According to LAK on r²SCAN geometries, Zn₂SnO₄ (P₄₁₂₂) with 12.5% of the Zn sites occupied by In (3.1×10²¹ cm⁻³) (neutral dopant in a periodic supercell, site coordinated by 4 O, undoped r2SCAN lattice parameters, site symmetry 2, without SOC) (remark: not checked against measurements; another form is close in energy, and other methods may prefer it) has a Fermi level above the conduction band edge (undoped host with as many electrons in jellium) of 1.916 eV.
At the r2SCAN level, InGaZnO4 (R3m) with P on 11.1% of the Zn sites (1.4×10²¹ cm⁻³) (crystal with Ga and Zn in separate layers, periodic array of neutral dopants, at the undoped r2SCAN lattice, site symmetry m, no spin-orbit coupling) (remark: not checked against measurements; the host is distorted throughout the cell; another form is close in energy, and other methods may prefer it) shows a Fermi level above the conduction band edge of 0.964 eV.
At the TASK on r²SCAN geometries level, anatase TiO2 (I41/amd) with Sb on 1.56% of the Ti sites (4.6×10²⁰ cm⁻³) (periodic array of neutral dopants, at the undoped r2SCAN lattice, no spin-orbit coupling) (remark: not checked against measurements) shows a Fermi level above the conduction band edge (undoped host with as many electrons in jellium) of 0.201 eV.
According to r2SCAN, Zn₂SnO₄ (P₄₁₂₂) with 6.25% of the Zn sites occupied by Ga (1.5×10²¹ cm⁻³) (neutral dopant in a periodic supercell, site coordinated by 6 O, undoped r2SCAN lattice parameters, site symmetry 2, without SOC) (remark: not checked against measurements; another form is close in energy, and other methods may prefer it) has a Fermi level above the conduction band edge (undoped host with as many electrons in rigid bands) of 1.380 eV and a density of states at the Fermi level (undoped host with as many electrons in rigid bands) of 2.2e+21 per eV per cm³.
At the r2SCAN level, Zn₂SnO₄ (P₄₁₂₂) with 6.25% of the Zn sites occupied by In (1.5×10²¹ cm⁻³) (neutral dopant in a periodic supercell, site coordinated by 6 O, undoped r2SCAN lattice parameters, site symmetry 2, without SOC) (remark: not checked against measurements; another form is close in energy, and other methods may prefer it) shows a Fermi level above the conduction band edge (undoped host with as many electrons in jellium) of 1.388 eV.
At the r2SCAN level, In-site-doped InN (P63mc, [Ge]/([Ge]+[In]) = 6.25%, N_Ge = 2.0×10²¹ cm⁻³) (periodically repeated neutral dopants, lattice constants fixed at the undoped r2SCAN values, no SOC) (remark: not checked against measurements) shows a Fermi level above the conduction band edge (undoped host with as many electrons in rigid bands) of 2.065 eV and a density of states at the Fermi level (undoped host with as many electrons in rigid bands) of 3e+21 per eV per cm³.
At the LAK on r²SCAN geometries level, InGaZnO₄:Y (R3m, 11.1% substitution on the Zn site, [Y] = 1.4×10²¹ cm⁻³) (crystal with separate Ga and Zn layers, neutral dopants in a periodic supercell, undoped r2SCAN lattice parameters, without SOC) (remark: not checked against measurements) shows a Fermi level above the conduction band edge (undoped host with as many electrons in rigid bands) of 1.309 eV and a density of states at the Fermi level (undoped host with as many electrons in rigid bands) of 2.1e+21 per eV per cm³.
According to HSE06 on r²SCAN geometries, Si-substituted cubic BN (F-43m) ([Si] = 2.7×10²¹ cm⁻³, 3.12% of B sites) (periodically repeated neutral dopants, lattice constants fixed at the undoped r2SCAN values, no SOC) (remark: not checked against measurements) has a Fermi level above the conduction band edge (undoped host with as many electrons in rigid bands) of 0.762 eV and a density of states at the Fermi level (undoped host with as many electrons in rigid bands) of 5.7e+21 per eV per cm³.
According to TASK on r²SCAN geometries, MgZnO2 (Pmc21) with Sb on 3.12% of the Mg sites (6.6×10²⁰ cm⁻³) (ordered alloy, periodic array of neutral dopants, at the undoped r2SCAN lattice, no spin-orbit coupling) (remark: not checked against measurements) has a Fermi level above the conduction band edge (undoped host with as many electrons in rigid bands) of 0.687 eV and a density of states at the Fermi level (undoped host with as many electrons in rigid bands) of 1.6e+21 per eV per cm³.
At the TASK on r²SCAN geometries level, silicon-doped InSb (F-43m) with a dopant concentration of 2.3×10²⁰ atoms/cm³ (1.56% of the indium replaced) (ordered neutral dopants, r2SCAN+rVV10 lattice parameters of the pristine host, spin-orbit coupling neglected) (remark: not checked against measurements; the sampled k-points may miss some valleys) shows a Fermi level above the conduction band edge of 0.931 eV.
According to LAK on r²SCAN geometries, W-substituted cubic SrTiO₃ (Pm-3m) ([W] = 1.0×10²¹ cm⁻³, 6.25% of Ti sites) (periodically repeated neutral dopants, lattice constants fixed at the undoped r2SCAN values, no SOC) (remark: not checked against measurements) has a Fermi level above the conduction band edge (undoped host with as many electrons in rigid bands) of 0.214 eV and a density of states at the Fermi level (undoped host with as many electrons in rigid bands) of 1.7e+22 per eV per cm³.
At the LAK on r²SCAN geometries level, heavily Si-doped GaAlAs₂ (P-4m2) with 6.25% substitution on the Ga sublattice (6.8×10²⁰ cm⁻³) (ordered alloy phase, periodic dopants in the neutral charge state, undoped r2SCAN lattice vectors, spin-orbit effects omitted) (remark: not checked against measurements) shows a Fermi level above the conduction band edge (undoped host with as many electrons in rigid bands) of 0.391 eV and a density of states at the Fermi level (undoped host with as many electrons in rigid bands) of 5.3e+21 per eV per cm³.
According to r2SCAN, Se-doped InAlP₂ (P4̅m2), 3.12% Se_P, 6.8×10²⁰ cm⁻³ (ordered alloy phase, periodic dopants in the neutral charge state, undoped r2SCAN lattice vectors, spin-orbit effects omitted) (remark: not checked against measurements; the sampled k-points may miss some valleys) has a Fermi level above the conduction band edge (undoped host with as many electrons in jellium) of 0.267 eV.
According to TASK on r²SCAN geometries, cubic In₂O₃ (space group Ia-3) in which P replaces 3.12% of the In atoms (9.5×10²⁰ cm⁻³) (neutral dopant in a periodic supercell, site coordinated by 6 O, undoped r2SCAN lattice parameters, site symmetry 2, without SOC) (remark: not checked against measurements) has a Fermi level above the conduction band edge (undoped host with as many electrons in rigid bands) of 1.593 eV and a density of states at the Fermi level (undoped host with as many electrons in rigid bands) of 2.4e+21 per eV per cm³.
According to LAK on r²SCAN geometries, iodine-doped CdTe (F-43m) with a dopant concentration of 4.5×10²⁰ atoms/cm³ (3.12% of the tellurium replaced) (ordered neutral dopants, r2SCAN+rVV10 lattice parameters of the pristine host, spin-orbit coupling neglected) (remark: not checked against measurements) has a Fermi level above the conduction band edge (undoped host with as many electrons in rigid bands) of 0.967 eV and a density of states at the Fermi level (undoped host with as many electrons in rigid bands) of 2e+21 per eV per cm³.
According to r2SCAN, heavily Si-doped GaAlAs₂ (P-4m2) with 3.12% substitution on the Ga sublattice (3.4×10²⁰ cm⁻³) (ordered alloy phase, periodic dopants in the neutral charge state, undoped r2SCAN lattice vectors, spin-orbit effects omitted) (remark: not checked against measurements; the sampled k-points may miss some valleys) has a Fermi level above the conduction band edge (undoped host with as many electrons in jellium) of 0.355 eV.